V4ZnC2S (P-6m2), neutral Zn vacancy (Vac_{Zn}), 32-atom supercell
functional: AM05
density of states within about 0.4 eV of the Fermi energy: 0.677 states/eV per atom

Hf3ZrV4C6N2 (Pm)
functional: r²SCAN+SOC
remark: doubtful: it includes the strain energy of another functional's geometry
ΔH_mix relative to Hf2V2C3N (R-3m) and Zr2V2C3N (R-3m): 0.269 meV per atom

MoMn2Al (P4/mmm), (110) surface, 4.2 Å film
functional: DFT (PBEsol)
remark: doubtful
magnetic moment: 0.75 Bohr magnetons per atom

Au5Ag (P-6m2), Ga atom occupying an Au lattice site (Ga_{Au}) (site 3 of 3), with 5% gallium
functional: r2SCAN meta-GGA
remark: doubtful: the k-mesh, or the interpolation on it, may be too coarse
density of states within about 0.4 eV of the Fermi energy: 0.318 states/eV per atom